Within GGA-PBEsol, BaCuAs [P63/mmc] is found to have an electrical resistivity at 300 K of 64.0 μΩ·cm. 1T-Ta2CS2 [P-3m1] was studied in GGA-PBEsol, where its electrical resistivity at 300 K equals 45.1 μΩ·cm.